Computed values

HSE06 on r2SCAN geometries run on non-crystalline InGaZnO4 formed by cooling at 3 kelvin per picosecond, O atom (bonded to 1 In, 1 Ga and 1 Zn at 1.87 to 2.15 Å), pristine structure from quench run 3 (remark: such values missed their lab check; a learned potential made the glass) finished: quadrupole coupling C_Q of ¹⁷O = 5.47 MHz